Calculated properties

C2HfTi (R-3m) by r2SCAN+rVV10 -> density of states within about 0.4 eV of the Fermi level 0.135 states/eV per atom
TiSi (Cmmm), (010) surface, 16.4 Å film by WC (remark: doubtful: it includes the strain energy of another functional's geometry) -> surface energy 1.4 J/m²
TaWN2 (Pmc21), (010) surface, 17.5 Å film by PW91 -> computed band gap 0.0 eV
MoSi4W (Cmmm) by DFT (PBE) -> density of states within about 0.4 eV of the Fermi level 0.132 states/eV per atom
Be2CdHgS4 (P3m1), (11-20) slab, t_film = 3.7 Å by PBE0@PBE -> computed band gap 4.1 eV
zinc-blende AsGa (F-43m), (1 1 0) slab, t_film = 14.2 Å by DFT-LDA -> electron affinity 4.3 eV; vs experiment: electron affinity = 4.07 eV (single crystal, (110) face, photoelectric threshold minus gap)
CoNi3Si8 (Cmmm), Ge substituting for Si (next to 2 Co, 2 Ni and 6 Si), 12.5% Ge by DFT (r2SCAN) -> density of states within about 0.4 eV of the Fermi level 0.187 states/eV per atom
c-Na3S4Sb, (0 0 1) slab, t_film = 14.2 Å by DFT (r2SCAN) -> electron affinity 3.9 eV
FeRuSe2Zr2 (R3m), (11-20) slab, t_film = 8.4 Å by PBE+U (remark: doubtful: it includes the strain energy of another functional's geometry) -> surface energy 1.2 J/m²
Ag3CuI4 (P-43m) by DFT (PBEsol) -> bulk modulus 37 GPa
Li3PS2Se2 (Fmm2) by DFT (PBE) -> bulk modulus 31 GPa
In2SSe (R3m), V_S× defect, simulation box of 28 atoms by PBE+D3(BJ) -> mean outward shift of the defect site's first shell of neighbours -0.282 Å, largest shift of a host atom 0.305 Å
CdHgS2Se2Zn2 (Pm), In_Hg defect, 1/4 substitution by MACE-MPA-0+D3(BJ) (machine-learned potential) -> substitution energy -0.6 eV
N2OSi2 (Cmc2_1), (1 1 0) slab, t_film = 4.7 Å by RPBE -> ionization energy 6.7 eV
CHf2N3Ta2 (P-6m2), Mo_Hf defect, 1/8 substitution by PET-MAD-S 1.6 (machine-learned potential) -> substitution energy 2.4 eV
ZrTaC2 (R-3m), (11-20) surface, 9.6 Å film by DFT (PBEsol) -> mean distance to the nearest neighbour 2.170 Å, distance between the film's outermost nuclei 7.952 Å, shortest distance between two atoms 2.063 Å
BiSbTe3, Cd substituting for Sb in a sheet, 1 in 4 by MACE-MPA-0 (machine-learned potential) -> substitution energy -0.1 eV
InAl4P3As2 (R3m), neutral Al-on-P antisite (next to 3 Al and 1 In), 40-atom cell by DFT (r2SCAN) -> mean outward shift of the defect site's first shell of neighbours 0.144 Å, largest shift of a host atom 0.168 Å
O2Sn (P3_121), (0001) slab, t_film = 6.3 Å by MACE-MPA-0 (machine-learned potential) -> surface energy 0.6 J/m²
O4SeZn (P2/c), (0 0 1) slab, t_film = 4.8 Å by WC (remark: doubtful: the cells may differ in a second way, such as a distortion that only some of them made, so their differences needn't come from the stated change) -> electron affinity 5.4 eV
Ge3Si2Sn (I-4m2), (1 0 0) slab, H-terminated 8.2 Å slab by DFT-LDA (remark: doubtful: it includes the strain energy of another functional's geometry) -> surface energy relative to the bulk and H2 molecules 0.102 J/m²
hcp La by DFT (PBEsol) -> density of states within about 0.2 eV of the Fermi level 1.823 states/eV per atom, mean Fermi velocity 3.592 10⁵ m/s
Cu (Fm-3m), neutral Cu vacancy, 27-atom cell, from the pure elements by DFT (PBEsol) -> formation energy 1.2 eV; vs experiment: Cu (fcc, Fm-3m): vacancy formation energy = 1.28 eV
GaInSe2 (Cm), 2D form, 2 layers thick by PBE+rVV10L -> computed smallest direct gap 1.233 eV